Compound & Space group & System & Functional & Remark & Surface energy [J/m²] \\
\hline
VMoO5 & Cm & (010) surface, 5.6 Å film & r2SCAN & - & 0.7 \\
Co2PtNi3(0001) surface & R-3m, No. 166 & t_film = 12.4 Å & EAM (force field) & - & 2.3 \\
Sr5MgIn4(110) surface & P4/mmm, No. 123 & t_film = 8.6 Å & PET-OMat-S (machine-learned potential) & - & 0.4 \\
GaAl3As2Sb2(11-20) surface & P3m1, No. 156 & t_film = 10.4 Å & MS1 & doubtful: it includes the strain energy of another functional's geometry & 0.5 \\
HfPtPd2(001) surface & Cmcm, No. 63 & t_film = 6.9 Å & r2SCAN & - & 1.7 \\
HfRh2Al5(100) surface & I4/mmm, No. 139 & t_film = 8.1 Å & HSE06 & doubtful: it includes the strain energy of another functional's geometry & 2.0 \\
PtAg3(11-20) surface & R-3m, No. 166 & t_film = 4.2 Å & EAM (force field) & - & 1.5 \\
Fe5Rh & C2/m & (100) surface, 17.2 Å film & r2SCAN & - & 2.5 \\
YTaN2 & Pnma & (010) surface, 6.4 Å film & r²SCAN+SOC & doubtful: it includes the strain energy of another functional's geometry & 2.1 \\
BaIrCu(100) surface & C2/m, No. 12 & t_film = 10.6 Å & MS1 & doubtful: it includes the strain energy of another functional's geometry & 0.6 \\
Co2Pd6Ni(010) surface & Fmmm, No. 69 & t_film = 11.1 Å & PBEsol & - & 1.8 \\
CsHO(010) surface & Pnma, No. 62 & t_film = 8.6 Å & HSE06 & - & 0.2 \\
HfTiGe(10-10) surface & P-62m, No. 189 & t_film = 18.2 Å & PET-OMat-S (machine-learned potential) & - & 2.0 \\
Y5ZrSb6(010) surface & C2/m, No. 12 & t_film = 19.3 Å & HSEsol & doubtful: it includes the strain energy of another functional's geometry & 1.2 \\
HfGe2 & Cmcm & (110) surface, 3.7 Å film & MACE-MPA-0 (machine-learned potential) & - & 1.5 \\
SrHgPb(11-20) surface & P63mc, No. 186 & t_film = 7.5 Å & PET-OMat-S (machine-learned potential) & - & 0.5 \\